First-principles data

amorphous InGaZnO4, O atom (bonded to 2 In and 2 Ga; 3.08 Å from the defect) at interstitial H (charge +1; as a hydroxyl; nearest metals Zn at 2.2 Å, In at 2.6 Å, Ga at 2.7 Å, In at 2.8 Å and Ga at 2.9 Å)
functional: DFT (r2SCAN)
remark: not checked against measurements; a learned potential made the glass; without the cell's charged background, about 0.2 eV higher per unit of positive charge; with the core hole its sign may differ
initial-state chemical shift of the O 1s binding energy from its mean in the defect-free film: -0.02 eV
initial-state contribution to the O 1s binding energy shift, referenced to the same atom with no defect present: 0.08 eV

hydroxylated anatase TiO2(001), with 4.7 terminal OH per nm², Ti atom (in Cl2HOTi; bonded to O and 2 Cl, and to 2 O of the surface) of the adsorbed product of the step O-TiCl3* + H2O → O-TiCl2(OH)* + HCl (earlier: TiCl4 binds at O-H and loses Cl as HCl), coverage 0.78 per nm²
functional: PBEsol ΔSCF on r²SCAN+rVV10 geometries
remark: not checked against measurements; the real surface's full reconstruction is left out; the product may have lower forms; less sure, as electrons probably drifted into a level that the hole pulls down; less sure for a transition metal in a compound
ΔBE(Ti 2p3/2) vs. gas-phase TiCl4 (reference Ti bonded to 4 Cl): -1.51 eV

Si(001)-(2×1) surface terminated with hydrogen except at the reaction site, band of the wag of GeH2 bonded to two Si (mixed with the twist of GeH2 bonded to two Si; one mode per cell) at the reacting site before the step Cl* + H* → HCl(g) (with one atom from each of two neighbouring top atoms that aren't dimerised (GeH-Cl and GeH-H); each site atom also has an outer H), 2.4 nm² cell
functional: DFT-PBEsol
harmonic vibrational frequency: 559 cm-1

GaN, Cr_Ga, charge 0, spin 3/2, about C1 symmetry, nucleus: Ga with 4 N at 1.92 to 1.95 Å, 3.23 Å from the atom with the most spin
functional: hybrid DFT (HSE06)
remark: the isotropic part lacks core polarization
smallest-magnitude principal value of the ⁶⁹Ga hyperfine tensor: 22.9 MHz
intermediate-magnitude principal value of the ⁶⁹Ga hyperfine tensor: 24.1 MHz
gallium-69 hyperfine parameter along the principal axis of strongest coupling: 27.3 MHz

bare Ir(111), C atom (bonded to 3 H and C; C-C 1.53 Å) of intact adsorbed AlEt3, coverage 0.98 per nm²
functional: r²SCAN on r²SCAN+rVV10 geometries
remark: partly dissociated, with a bond stretched by over 18%
C Bader charge (ground state): 0.07 e
Q_Bader of C (final state, incl. core-hole charge): -1.09 e
number of electrons gained by the adsorbate on core-hole formation from Bader analysis, which overestimates the charge transfer: 0.42

*SiFN(CH3)2 → *SiN(CH3)2 + *F on t-WSi2(112) (tetragonal phase, Si-terminated)
functional: harmonic transition-state theory on r²SCAN+rVV10//rev-vdW-DF2
remark: the same calculation in rev-vdW-DF2 missed its lab check on barriers
lg(k_fwd/s⁻¹) at 200 °C: 3.8
lg(k_fwd/s⁻¹) at 300 °C: 5.6
lg(k_fwd/s⁻¹) at 400 °C: 6.8
log10(k_rev/s⁻¹) at 300 °C, per site at unit coverages: 3.8

amorphous In-Ga-Zn-O (In:Ga:Zn = 1:4:1), Zn atom (bonded to 4 O; to 5 O without the defect; 3.74 Å from the defect) at interstitial H (charge -1; as a hydroxyl; nearest metals Ga at 2.4 Å, Ga at 2.4 Å, Ga at 2.5 Å, In at 2.7 Å and In at 2.9 Å)
functional: LAK on r²SCAN geometries
remark: such values missed their lab check; a learned potential made the glass; metals trap two of the electrons, and in HSE06 such forms are almost never as stable as charge +1; includes a lasting rearrangement of the glass
nuclear quadrupole coupling constant C_Q of ⁶⁷Zn: 16.4 MHz

amorphous In-Ga-O with In:Ga = 3:1, In atom (bonded to 7 O at 2.11 to 2.60 Å), defect-free, quenched sample 1
functional: LAK on r²SCAN geometries
remark: such values missed their lab check, which had only other elements; a learned potential made the glass
indium-115 quadrupolar coupling C_Q: -159 MHz